First-principles data

crystal	symmetry	case	theory	remark	result	lab value
Pb<sub>3</sub>SnGe<sub>2</sub>P<sub>6</sub>	P31m	-	r2SCAN	-	hole mass (harmonic mean over directions) 0.431 m_e	-
CoCu	P-6m2	(11-20) surface, 6.1 Å film	r2SCAN	doubtful: it includes the strain energy of another functional's geometry	surface energy 2.15 J/m2	-
KTiPBr2	P-6m2	-	PBE	-	computed band gap 0.00 eV	-
TiPtSe<sub>3</sub>Te	-	nanosheet	PBEsol	doubtful	density of states within about 0.4 eV of the Fermi level 0.239 states/eV per atom	-
CdSnAs<sub>2</sub>	R-3m	(11-20) surface plane, 6.0 Å thin film	PBEsol	-	mean distance to the nearest neighbour 2.638 Å; distance between the film's outermost nuclei 4.806 Å; shortest distance between two atoms 2.582 Å	-
Sc<sub>2</sub>Ge<sub>2</sub>S<sub>5</sub>	P-3m1	-	LDA	-	mean electron mass 0.35 m_e	-
MgHgCd<sub>2</sub>Te<sub>4</sub>	I-4	-	WC	doubtful: it includes the strain energy of another functional's geometry	energy of mixing from MgCdTe2 and HgCdTe2 in the I-42d structure 3.581 meV/atom	-
SrBi<sub>2</sub>O<sub>6</sub>	P-31m	-	r2SCAN	-	computed band gap 1.77 eV	optical gap = 2.0 eV (diffuse reflectance)
Mo<sub>4</sub>Cr<sub>4</sub>CN<sub>7</sub>	P3m1	point defect In<sub>Cr</sub> (site 4 of 4), doped with 25% indium	PBE	doubtful	mean distance from the doped site to its 6 nearest neighbours 2.649 Å; change in volume per atom 10.52 %	-
Mg5Al3	Amm2	Pb substituting for Al (site 2 of 3), 1 in 24	PBE+D3(BJ)	-	density of states within about 0.4 eV of the Fermi level 0.413 states/eV per atom	-
hexagonal close-packed Os	-	point defect Ru<sub>Os</sub>, on 1 of 36 sublattice sites	PBE+rVV10L	-	density of states within about 0.4 eV of the Fermi level 0.613 states/eV per atom	-
L12 Pt<sub>3</sub>Mn	Pm-3m	(111) surface plane, 6.8 Å thin film	WC	doubtful: it includes the strain energy of another functional's geometry	surface energy 2.02 J/m2	-